Simulation summary

Task: estimate the r2SCAN+rVV10 result for the reaction O-H* + Ru(tmm)(CO)3 → O-Ru(CO)3(tmm·H)* (Ru(tmm)(CO)3 = tricarbonyl(trimethylenemethane)ruthenium) at a full inhibitor layer of pyridine (bound by pyridine + H* → C5H6N*; 1.4 per nm²), less one molecule per cell, on amorphous TiO2 with 4.1 OH per nm² (1.46 nm² cell) (remark: one patch of a glass that a learned potential made).
Answer: reacting H-C distance at the transition state 1.98 Å, reacting Ru-O distance at the transition state 2.80 Å, reacting O-H distance at the transition state 0.98 Å and reacting Ru-C distance at the transition state 3.10 Å

Task: estimate the r2SCAN+rVV10 result for the reaction O-H* + Ru(tmm)(CO)3 → O-Ru(CO)3(tmm·H)* (Ru(tmm)(CO)3 = tricarbonyl(trimethylenemethane)ruthenium) at a full inhibitor layer of 1,2,4-triazole (bound by triazole + OH* → C2H2N3* + H2O; 3.4 per nm²), less one molecule per cell, on amorphous SiO2 with 4.1×10¹⁴ OH/cm² (cell footprint 1.45 nm²) (remark: one patch of a glass that a learned potential made; the slab has a lower form).
Answer: reacting H-C distance at the transition state 1.23 Å, reacting Ru-O distance at the transition state 3.09 Å, reacting O-H distance at the transition state 1.50 Å and reacting Ru-C distance at the transition state 2.54 Å

Task: estimate the r2SCAN+rVV10 result for the reaction N-H* + Ru(C6H6)(chd) → N-Ru(C6H6)(chd·H)* (Ru(C6H6)(chd) = (benzene)(1,3-cyclohexadiene)ruthenium) at a full inhibitor layer of acetic acid (bound by AcOH + NH2* → C2H3O2* + NH3; 4.3 per nm²), less one molecule per cell, on non-crystalline Si3N4 with 4.3 surface NH2 and 4.3 surface NH per square nanometer (cell footprint 1.16 nm²) (remark: a spectator ligand has slipped on or left its metal; one patch of a glass that a learned potential made; the slab has a lower form).
Answer: reacting H-C distance at the transition state 2.49 Å, reacting Ru-N distance at the transition state 2.12 Å, reacting N-H distance at the transition state 1.49 Å and reacting Ru-C distance at the transition state 2.16 Å